DFT results

With r2SCAN, we obtain for monoclinic Al1 Ga3 Sb4 (Cm, no. 8) an incompressibility of 54 GPa.
With SevenNet-0+D3(BJ) (machine-learned potential), we obtain for monoclinic Se1 Te5 Zn6 (C2, no. 5) an incompressibility of 50 GPa.
With MACE-MPA-0 (machine-learned potential), we obtain for W3ZrGeSi4 (Cm) an incompressibility of 186 GPa.
With PBEsol, we obtain for hexagonal As2 Au1 Ba2 Pt1 (P-6m2, no. 187) an incompressibility of 68 GPa.
Calculations on monoclinic Se4 Sn1 Ti1 (P2/m, no. 10) with LDA yield an incompressibility of 41 GPa.
Calculations on tetragonal Fe5 Pd3 Rh2 (P4/mmm, no. 123) with PET-OMat-S (machine-learned potential) yield an incompressibility of 143 GPa.
With PBEsol, we obtain for tetragonal Se1 Sr2 Te1 (P4/mmm, no. 123) an incompressibility of 40 GPa.
Calculations on Zn4SO3 (P-43m) with PBE yield an incompressibility of 108 GPa.
With SevenNet-0 (machine-learned potential), we obtain for monoclinic As2 Ga3 In3 P1 Sb3 (Pm, no. 6) an incompressibility of 42 GPa.
With PBE, we obtain for tetragonal Ca1 S2 Se2 Sn3 (P4/mmm, no. 123) an incompressibility of 52 GPa.
Calculations on In3Ga2P2As3 (R3m) with PBEsol yield an incompressibility of 64 GPa.
With PBE, we obtain for rhombohedral Ga3 In1 S6 (R3, no. 146) an incompressibility of 78 GPa.
Calculations on tetragonal Al1 Ga1 P2 (P-4m2, no. 115) with GFN1-xTB (tight binding) yield an incompressibility of 69 GPa.
Calculations on cubic Ca1 Se4 Sn3 (Pm-3m, no. 221) with MACE-MPA-0+D3(BJ) (machine-learned potential) yield an incompressibility of 54 GPa.
Calculations on trigonal Cd2 P1 Sb1 Sr1 (P3m1, no. 156) with MACE-MPA-0 (machine-learned potential) yield an incompressibility of 42 GPa.
Calculations on monoclinic Hf1 In6 Mg1 O12 (C2, no. 5) with MACE-MPA-0+D3(BJ) (machine-learned potential) yield an incompressibility of 96 GPa.